Q: What does r2SCAN+rVV10 give for a bilayer of GaSe-type GaInTe2 (Te-Ga-In-Te from the bottom) with its upper layer shifted 7/12 of the cell's long diagonal from AbbA AbbA stacking (sites lettered from the bottom, anions in capitals, AbbA BccB is at 1/3) (remark: not checked against measurements)?
A: The energy relative to AbbA BccB stacking is 14.05 meV per unit cell, the interlayer spacing between the facing atomic planes is 3.557 Å and the electrostatic potential step (vacuum above minus below) is -215.0 mV.